Calculated properties

LiY5Mo2O12 (Cm)
functional: r²SCAN+U
effective mass of electrons: 17.00 m_0